First-principles data

Crystal  Space group  Case  Functional  Remark  Result
SrZrPd2Sb2  R3m  -  PBEsol  -  G<sub>VRH</sub> 37.15 GPa; Young's modulus (Voigt–Reuss–Hill average) 95.40 GPa; c<sub>11</sub> 146.8 GPa; c<sub>12</sub> 63.13 GPa; c<sub>13</sub> 47.91 GPa
Ge2Sc2Se5  P-3m1  sheet, 1 layer  LDA  -  ionization potential 6.17 eV
titanium diantimonide  #140  -  PBEsol  -  electronic DOS in a window of about ±0.4 eV centered on the Fermi energy 0.437 states/eV per atom
Mg3ZnF8  C2/m  -  SevenNet-0 (machine-learned potential)  -  ΔE<sub>f</sub> -3.20 eV atom⁻¹
AgBiMo<sub>2</sub>O<sub>8</sub>  #82  -  PBE  -  density 6.332 g/cc; mean nearest-neighbour (NN) spacing 1.912 angstrom; unit cell dimension a 5.343 angstrom; lattice parameter c 11.70 angstrom; Mo–neighbour distance averaged over the 4 closest atoms 1.791 angstrom
sodium zinc fluoride(001) surface  #62  5.4 Å film  PBEsol  -  mean nearest-neighbour (NN) spacing 2.030 angstrom; slab thickness between the outermost nuclei 4.476 angstrom; min. internuclear distance 1.895 angstrom
Sr<sub>2</sub>MnSnO<sub>6</sub>  #164  -  HSE06  doubtful: the step to a band edge, which was taken from another method's bands, may not hold here  calculated band-gap energy 3.79 eV
potassium chromium disulfide  #166  neutral native sulfur interstitial, 28-atom cell  SCAN  -  calculated largest spacing between adjacent energy levels near the Fermi level 2.013 eV; calculated ε(lowest unoccupied) − ε(highest occupied) 2.013 eV
L12 La<sub>3</sub>In(111) surface  -  8.8 Å film  PBEsol  -  workfunction 2.51 eV
Ga<sub>3</sub>AlP<sub>3</sub>As  #156  -  r²SCAN  -  calculated largest spacing between adjacent energy levels near the Fermi level 1.490 eV; calculated ε(lowest unoccupied) − ε(highest occupied) 1.490 eV
HfVO<sub>4</sub>(010) surface  #65  6.6 Å film  HSEsol  doubtful: this k-mesh is coarse for a metal  ionization potential 6.47 eV
RuTi  -  (110) film, about 9 Å thick, with Ir for the outermost Ru  PBEsol  -  electronic DOS in a window of about ±0.2 eV centered on the Fermi energy 0.532 states/eV per atom
lithium hexafluorophosphate  #148  neutral vacant fluorine site, under +3% of biaxial strain in the (0001) plane (on the ordered crystal's own axes), 32-atom cell, from the pure elements  SevenNet-l3i5+D3(BJ) (machine-learned potential)  -  formation energy 4.07 eV
Nb<sub>3</sub>MoS<sub>4</sub>Se<sub>4</sub>  #6  neutral vacant selenium site (site 1 of 4), 24-atom cell, from the pure elements  PBE+D3(BJ)  -  formation energy 2.83 eV
aluminum nitride  -  magnesium substitutional on aluminum, 1 in 18  r²SCAN  -  substitution energy 3.65 eV
GeC<sub>5</sub>Si<sub>2</sub>(010) surface  #8  7.5 Å film  LAK  -  calculated band-gap energy 0.00 eV
InAlCO  #156  -  MACE-MPA-0 (machine-learned potential)  -  lowest q = 0 optical phonon frequency ν<sub>opt</sub> (minus sign if imaginary) 118.4 cm^-1
CdZn5Te6  P1  neutral Te vacancy (site 1 of 6), 24-atom cell, from the pure elements  PET-MAD-S 1.6+D3(BJ) (machine-learned potential)  -  formation energy 3.59 eV
As4P3I3  Cm  -  PBE+D3(BJ)  -  unit cell dimension a 14.16 angstrom; unit-cell parameter b 3.696 angstrom; lattice parameter c 10.07 angstrom; density 4.885 g/cc; mean nearest-neighbour (NN) spacing 2.465 angstrom; lattice parameter β (conventional cell) 93.92 °
In<sub>3</sub>AlGa<sub>2</sub>P<sub>3</sub>As<sub>3</sub>(10-10) surface  #157  18.5 Å film  PBEsol  -  electron affinity (EA) 4.14 eV
InGaS<sub>2</sub>  #31  -  rev-vdW-DF2  doubtful: it includes the strain energy of another functional's geometry  ΔE<sub>f</sub> -0.68 eV atom⁻¹
TiTaSi<sub>2</sub>(11-20) surface  #187  5.8 Å film  PBEsol  -  mean nearest-neighbour (NN) spacing 2.520 angstrom; slab thickness between the outermost nuclei 4.424 angstrom; min. internuclear distance 2.498 angstrom
MgPb<sub>3</sub>I<sub>8</sub>  #10  atomically thin sheet, 1 layer  PBEsol+D3  -  ionization potential 6.16 eV
CuAu-ordered InGaSb<sub>2</sub>  #115  -  PBE  -  V/N 33.2 Å^3/atom